First-principles data

r2SCAN meta-GGA gives HfGeSn$_4$N$_8$ (No. 6) a formation energy referenced to the P21/m phases of GeSn$_2$N$_4$ and HfSn$_2$N$_4$ of 27.33 meV per atom.